Calculated properties

DFT (r2SCAN) predicts that the H interstitial near the SiO$_{2}$/4H-SiC(1$\bar{1}$00) interface (1.7 Å into the amorphous SiO2 from interface 1, bonded to 1 O at charge +1, bonded to 1 O at charge -1) (remark: one site in one model; shallow levels aren't counted; its rebonding leaves an atom further out short of a bond; involves a charge that breaks a bond of the interface's own; the H stays a proton, with its electrons on the stack's own atoms) has a stable charge state q at E$_{F}$ = E$_{V}$ (4H-SiC) of 1 e and a q at E$_{F}$ = E$_{CBM}$ (4H-SiC) of -1 e.